PET-OMat-S (machine-learned potential) predicts that TiSiC2 [R3m] has a formation energy from the elements of -0.07 eV/atom.

r2SCAN gives γ-TiAl [P4/mmm] (at 8 GPa) a density of states within about 0.2 eV of the Fermi energy of 0.768 states/eV per atom and an average electron speed at the Fermi level of 4.233 10⁵ m/s.